formula, symmetry, theory, volume [Å³/atom]
hexagonal SrMg6Zn4, "P-6m2, no. 187", hybrid DFT (HSE06), 21.8
Hf2IrAl3, P63/mmc, DFT (PBEsol), 16.4